Calculated properties

* In3AlP4 (R-3m), -1.5% uniaxial strain along [0001]: hybrid DFT (HSE06) DOS within ~0.2 eV of E$_{F}$ 0.352 states/eV per atom
* BaIn4Sb2 (C2/m), +2.25% shear strain between [001] and [010]: mBEEF DOS within ~0.2 eV of E$_{F}$ 0.282 states/eV per atom
* iron tin germanide Fe$_{3}$SnGe (R$\bar{3}$m), spins parallel: DFT-PBEsol DOS within ~0.2 eV of E$_{F}$ 0.593 states/eV per atom, spin polarisation in the vicinity of the Fermi level 1.99 %, maximum local spin moment 1.948 Bohr magnetons
* strontium iridium oxide SrIr$_{2}$O$_{6}$ (P$\bar{3}$1m), +1.5% uniaxial strain along [0001]: DFT-PBEsol DOS within ~0.2 eV of E$_{F}$ 0.785 states/eV per atom, spin polarisation in the vicinity of the Fermi level 19.90 %, maximum local spin moment 0.429 Bohr magnetons, strain energy 0.293 meV per atom, uniaxial normal stress (compression negative) 0.849 GPa
* Hf4MoWPb2 (P4/mmm), +3% biaxial strain in the (100) plane, other dimensions held: DFT-PBEsol DOS within ~0.2 eV of E$_{F}$ 0.563 states/eV per atom, average in-plane stress (tensile positive) 6.818 GPa
* hafnium titanium palladium germanide HfTiPd$_{2}$Ge$_{4}$ (P4mm), on the lattice of HfTiNi2Ge4: DFT (LDA) DOS within ~0.2 eV of E$_{F}$ 0.522 states/eV per atom
* Y$_{3}$SiN (Cmcm), -0.5% biaxial strain in the (001) plane: DFT-PBEsol DOS within ~0.2 eV of E$_{F}$ 0.903 states/eV per atom, strain energy 0.616 meV per atom, average in-plane stress (tensile positive) -0.783 GPa
* yttrium gold silicide Y$_{2}$Au$_{3}$Si (Pmm2), +1% biaxial strain in the (100) plane: DFT-PBEsol DOS within ~0.2 eV of E$_{F}$ 0.473 states/eV per atom, average in-plane stress (tensile positive) 2.451 GPa
* titanium tantalum nickel silicide TiTa$_{2}$NiSi$_{4}$ (Pmm2): hybrid DFT (HSE06) DOS within ~0.2 eV of E$_{F}$ 0.448 states/eV per atom, shear modulus (VRH average) 56.07 GPa, Young's modulus (Voigt–Reuss–Hill average) 150.9 GPa, Poisson's ratio (Hill) 0.345, polycrystalline longitudinal sound velocity 5.335 km/s, shear sound speed (polycrystalline) 2.593 km/s
* Ba2NiPtSe6 (P-3m1): DFT (r2SCAN) DOS within ~0.2 eV of E$_{F}$ 0.300 states/eV per atom
* zirconium germanide ZrGe$_{2}$ (P6/mmm): DFT-PBEsol DOS within ~0.2 eV of E$_{F}$ 0.561 states/eV per atom, mean Fermi speed 6.415 10⁵ m/s, energy relative to the P6222 phase 437.9 meV per atom
* yttrium zirconium oxide Y$_{2}$ZrO$_{2}$ (I4/mmm), on the lattice of La2ZrO2: MS1 DOS within ~0.2 eV of E$_{F}$ 0.887 states/eV per atom